## Co at the Σ5(001) twist GB in fcc Ir, substituting for Ir, 1.35 solute atoms per nm²
PBEsol results
remark: the functionals differ on the solute's moment
magnetic moment of the Co solute: 1.07 μB